| crystal | symmetry | functional | result |
|---|---|---|---|
| NaAgF$_{4}$ | I4/mcm | r2SCAN | principal EFG component V$_{zz}$ at the F site 20.8 ×10²¹ V/m²; F quadrupolar asymmetry parameter η$_{Q}$ 0.05 |
| hexagonal WC | P-6m2 | r2SCAN | principal EFG component V$_{zz}$ at the W site -13.6 ×10²¹ V/m²; W quadrupolar asymmetry parameter η$_{Q}$ 0.00; principal EFG component V$_{zz}$ at the C site 0.04 ×10²¹ V/m²; C quadrupolar asymmetry parameter η$_{Q}$ 0.00 |
| TbRuGe | Pnma | r2SCAN | principal EFG component V$_{zz}$ at the Ru site 7.06 ×10²¹ V/m²; Ru quadrupolar asymmetry parameter η$_{Q}$ 0.16; Ru quadrupolar coupling constant C$_{Q}$ (absolute value) 78.5 MHz; Ru NQR frequency ν$_{NQR}$ (highest line) 23.4 MHz; principal EFG component V$_{zz}$ at the Ge site 5.73 ×10²¹ V/m²; Ge quadrupolar asymmetry parameter η$_{Q}$ 0.31 |
| Tb$_{2}$O(SeO$_{3}$)$_{2}$ | P4$_{2}$/ncm | r2SCAN | principal EFG component V$_{zz}$ at the Se site -35.8 ×10²¹ V/m²; Se quadrupolar asymmetry parameter η$_{Q}$ 0.03 |
| RhGa2Ge | Cmcm | r2SCAN | principal EFG component V$_{zz}$ at the Ge site 19.5 ×10²¹ V/m²; Ge quadrupolar asymmetry parameter η$_{Q}$ 0.66; Ge quadrupolar coupling constant C$_{Q}$ (absolute value) 92.3 MHz; Ge NQR frequency ν$_{NQR}$ (highest line) 14.8 MHz |
| Zr$_{4}$C$_{3}$P | P6$_{3}$/mmc | r2SCAN | principal EFG component V$_{zz}$ at the P site -1.46 ×10²¹ V/m²; P quadrupolar asymmetry parameter η$_{Q}$ 0.00 |
| BaLa3Al2 | Pmc21 | r2SCAN | principal EFG component V$_{zz}$ at the Ba site 12.9 ×10²¹ V/m²; Ba quadrupolar asymmetry parameter η$_{Q}$ 0.21; Ba quadrupolar coupling constant C$_{Q}$ (absolute value) 73.5 MHz; Ba NQR frequency ν$_{NQR}$ (highest line) 37.0 MHz |
| Na4MnNp3Se8 | R-3m | r2SCAN+rVV10 | principal EFG component V$_{zz}$ at the Mn site 0.24 ×10²¹ V/m²; Mn quadrupolar asymmetry parameter η$_{Q}$ 0.06; Mn quadrupolar coupling constant C$_{Q}$ (absolute value) 1.90 MHz; Mn NQR frequency ν$_{NQR}$ (highest line) 0.569 MHz |
| Li$_{2}$PtI$_{6}$ | R-3 | r2SCAN+rVV10 | principal EFG component V$_{zz}$ at the Li site 0.008 ×10²¹ V/m²; Li quadrupolar asymmetry parameter η$_{Q}$ 0.00; Li quadrupolar coupling constant C$_{Q}$ (absolute value) 0.0076 MHz; Li NQR frequency ν$_{NQR}$ (highest line) 0.0038 MHz; principal EFG component V$_{zz}$ at the I site 77.5 ×10²¹ V/m²; I quadrupolar asymmetry parameter η$_{Q}$ 0.07 |
| BaCa2Ga2Ge2 | Immm | r2SCAN | principal EFG component V$_{zz}$ at the Ba site -5.98 ×10²¹ V/m²; Ba quadrupolar asymmetry parameter η$_{Q}$ 0.57; Ba quadrupolar coupling constant C$_{Q}$ (absolute value) 34.1 MHz; Ba NQR frequency ν$_{NQR}$ (highest line) 18.0 MHz; principal EFG component V$_{zz}$ at the Ca site -0.68 ×10²¹ V/m²; Ca quadrupolar asymmetry parameter η$_{Q}$ 0.18 |
| C$_{4}$H$_{8}$Cl$_{3}$MoO$_{2}$ | P-1 | r2SCAN+rVV10 | principal EFG component V$_{zz}$ at the Mo site 14.4 ×10²¹ V/m²; Mo quadrupolar asymmetry parameter η$_{Q}$ 0.03; Mo quadrupolar coupling constant C$_{Q}$ (absolute value) 7.64 MHz; Mo NQR frequency ν$_{NQR}$ (highest line) 2.29 MHz |
| LaSbOSe$_{2}$ | P4/nmm | r2SCAN+rVV10 | principal EFG component V$_{zz}$ at the La site 10.2 ×10²¹ V/m²; La quadrupolar asymmetry parameter η$_{Q}$ 0.00; La quadrupolar coupling constant C$_{Q}$ (absolute value) 50.9 MHz; La NQR frequency ν$_{NQR}$ (highest line) 10.9 MHz; principal EFG component V$_{zz}$ at the Sb site -16.7 ×10²¹ V/m²; Sb quadrupolar asymmetry parameter η$_{Q}$ 0.00 |
| PdNb$_{3}$S$_{6}$ | R-3 | r2SCAN | principal EFG component V$_{zz}$ at the S site 4.37 ×10²¹ V/m²; S quadrupolar asymmetry parameter η$_{Q}$ 0.10; S quadrupolar coupling constant C$_{Q}$ (absolute value) 7.34 MHz; S NQR frequency ν$_{NQR}$ (highest line) 3.68 MHz |
| Ag4Zn3 | P6/mmm | r2SCAN | principal EFG component V$_{zz}$ at the Zn site -4.49 ×10²¹ V/m²; Zn quadrupolar asymmetry parameter η$_{Q}$ 0.79; Zn quadrupolar coupling constant C$_{Q}$ (absolute value) 13.2 MHz; Zn NQR frequency ν$_{NQR}$ (highest line) 3.62 MHz |
| Y2ZrNi2 | Immm | r2SCAN | principal EFG component V$_{zz}$ at the Ni site 5.23 ×10²¹ V/m²; Ni quadrupolar asymmetry parameter η$_{Q}$ 0.93; Ni quadrupolar coupling constant C$_{Q}$ (absolute value) 20.5 MHz; Ni NQR frequency ν$_{NQR}$ (highest line) 11.6 MHz |
| YCo2P2 | P-3m1 | r2SCAN | principal EFG component V$_{zz}$ at the P site -0.74 ×10²¹ V/m²; P quadrupolar asymmetry parameter η$_{Q}$ 0.00 |
| Mo$_{2}$RuAl | Immm | r2SCAN | principal EFG component V$_{zz}$ at the Mo site 1.30 ×10²¹ V/m²; Mo quadrupolar asymmetry parameter η$_{Q}$ 0.55; Mo quadrupolar coupling constant C$_{Q}$ (absolute value) 0.691 MHz; Mo NQR frequency ν$_{NQR}$ (highest line) 0.197 MHz; principal EFG component V$_{zz}$ at the Ru site -6.62 ×10²¹ V/m²; Ru quadrupolar asymmetry parameter η$_{Q}$ 0.77 |
| Ba$_{2}$Cu$_{3}$As$_{4}$ | Ibam | r2SCAN | principal EFG component V$_{zz}$ at the Ba site -2.59 ×10²¹ V/m²; Ba quadrupolar asymmetry parameter η$_{Q}$ 0.71; Ba quadrupolar coupling constant C$_{Q}$ (absolute value) 14.8 MHz; Ba NQR frequency ν$_{NQR}$ (highest line) 8.00 MHz |
| Ba$_{2}$Sr$_{2}$Au | P4/mmm | r2SCAN | principal EFG component V$_{zz}$ at the Sr site -6.41 ×10²¹ V/m²; Sr quadrupolar asymmetry parameter η$_{Q}$ 0.03; Sr quadrupolar coupling constant C$_{Q}$ (absolute value) 47.3 MHz; Sr NQR frequency ν$_{NQR}$ (highest line) 7.88 MHz |
| Ra$_{5}$SrSe$_{6}$ | C2/m | r2SCAN+rVV10 | principal EFG component V$_{zz}$ at the Sr site -0.162 ×10²¹ V/m²; Sr quadrupolar asymmetry parameter η$_{Q}$ 0.08; Sr quadrupolar coupling constant C$_{Q}$ (absolute value) 1.20 MHz; Sr NQR frequency ν$_{NQR}$ (highest line) 0.200 MHz |
| Zr$_{2}$PbC MAX phase | - | r2SCAN | principal EFG component V$_{zz}$ at the C site 0.12 ×10²¹ V/m²; C quadrupolar asymmetry parameter η$_{Q}$ 0.00 |
| Ce1 Co2 P2 | I4/mmm | r2SCAN | principal EFG component V$_{zz}$ at the Co site -2.88 ×10²¹ V/m²; Co quadrupolar asymmetry parameter η$_{Q}$ 0.10; Co quadrupolar coupling constant C$_{Q}$ (absolute value) 29.3 MHz; Co NQR frequency ν$_{NQR}$ (highest line) 6.26 MHz; principal EFG component V$_{zz}$ at the P site 7.00 ×10²¹ V/m²; P quadrupolar asymmetry parameter η$_{Q}$ 0.00 |
| SnMoO$_{2}$ | P2/c | r2SCAN+U | principal EFG component V$_{zz}$ at the O site 1.29 ×10²¹ V/m²; O quadrupolar asymmetry parameter η$_{Q}$ 0.28; O quadrupolar coupling constant C$_{Q}$ (absolute value) 0.802 MHz; O NQR frequency ν$_{NQR}$ (highest line) 0.237 MHz |
| SrSc$_{4}$O$_{6}$ | Cmcm | r2SCAN | principal EFG component V$_{zz}$ at the Sr site 4.56 ×10²¹ V/m²; Sr quadrupolar asymmetry parameter η$_{Q}$ 0.90; Sr quadrupolar coupling constant C$_{Q}$ (absolute value) 33.6 MHz; Sr NQR frequency ν$_{NQR}$ (highest line) 5.22 MHz |
| NaLiYCl$_{5}$ | C2/c | r2SCAN+rVV10 | principal EFG component V$_{zz}$ at the Na site -1.03 ×10²¹ V/m²; Na quadrupolar asymmetry parameter η$_{Q}$ 0.84; Na quadrupolar coupling constant C$_{Q}$ (absolute value) 2.60 MHz; Na NQR frequency ν$_{NQR}$ (highest line) 1.44 MHz; principal EFG component V$_{zz}$ at the Li site 0.027 ×10²¹ V/m²; Li quadrupolar asymmetry parameter η$_{Q}$ 0.23 |
| LaPdSbH | P3m1 | r2SCAN | principal EFG component V$_{zz}$ at the La site 1.87 ×10²¹ V/m²; La quadrupolar asymmetry parameter η$_{Q}$ 0.00; La quadrupolar coupling constant C$_{Q}$ (absolute value) 9.31 MHz; La NQR frequency ν$_{NQR}$ (highest line) 1.99 MHz; principal EFG component V$_{zz}$ at the Pd site 2.91 ×10²¹ V/m²; Pd quadrupolar asymmetry parameter η$_{Q}$ 0.00 |
| YNi$_{6}$P$_{4}$ | P-6m2 | r2SCAN | principal EFG component V$_{zz}$ at the Y site -4.73 ×10²¹ V/m²; Y quadrupolar asymmetry parameter η$_{Q}$ 0.00 |
| KNa$_{3}$Cl$_{4}$ | Cmmm | r2SCAN+rVV10 | principal EFG component V$_{zz}$ at the K site 0.62 ×10²¹ V/m²; K quadrupolar asymmetry parameter η$_{Q}$ 0.76; K quadrupolar coupling constant C$_{Q}$ (absolute value) 0.900 MHz; K NQR frequency ν$_{NQR}$ (highest line) 0.491 MHz |
| Th$_{7}$Ru$_{3}$ | P6$_{3}$mc | r2SCAN | principal EFG component V$_{zz}$ at the Ru site 9.79 ×10²¹ V/m²; Ru quadrupolar asymmetry parameter η$_{Q}$ 0.95; Ru quadrupolar coupling constant C$_{Q}$ (absolute value) 109 MHz; Ru NQR frequency ν$_{NQR}$ (highest line) 29.0 MHz |
| BaLa$_{2}$CoS$_{5}$ | I4/mcm | r2SCAN | principal EFG component V$_{zz}$ at the Ba site -3.38 ×10²¹ V/m²; Ba quadrupolar asymmetry parameter η$_{Q}$ 0.00; Ba quadrupolar coupling constant C$_{Q}$ (absolute value) 19.3 MHz; Ba NQR frequency ν$_{NQR}$ (highest line) 9.66 MHz; principal EFG component V$_{zz}$ at the La site -4.58 ×10²¹ V/m²; La quadrupolar asymmetry parameter η$_{Q}$ 0.36 |
| Y$_{2}$Co$_{2}$B$_{2}$C | C2/m | r2SCAN | principal EFG component V$_{zz}$ at the B site 1.08 ×10²¹ V/m²; B quadrupolar asymmetry parameter η$_{Q}$ 0.72; B quadrupolar coupling constant C$_{Q}$ (absolute value) 1.06 MHz; B NQR frequency ν$_{NQR}$ (highest line) 0.575 MHz; principal EFG component V$_{zz}$ at the C site -2.07 ×10²¹ V/m²; C quadrupolar asymmetry parameter η$_{Q}$ 0.33 |
| Ca2RhAgC | P4/mmm | r2SCAN | principal EFG component V$_{zz}$ at the Ag site 0.75 ×10²¹ V/m²; Ag quadrupolar asymmetry parameter η$_{Q}$ 0.00; principal EFG component V$_{zz}$ at the C site -4.90 ×10²¹ V/m²; C quadrupolar asymmetry parameter η$_{Q}$ 0.00 |